## ScPt2Ga (Cmcm, No. 63)
LDA results
DOS within ~0.2 eV of EF: 0.452 states/eV per atom

## nitronium nitrate (N2O5)
GW (G0W0@HSE06) results
computed smallest direct gap: 6.237 eV

## Sc2PtCu2 (I4/mmm, No. 139)
r²SCAN results
DOS within ~0.2 eV of EF: 0.359 states/eV per atom

## GeBiSe (C2/m, No. 12), fixed GeSbSe cell
r²SCAN+D3(BJ) results
average nearest-neighbour interatomic distance: 2.506 Å
mean Bi-site bond distance (CN = 3): 2.823 Å